rhombohedral RbIn2PuI6 [R3, No. 146] / r2SCAN+U / magnetisation 0.12 T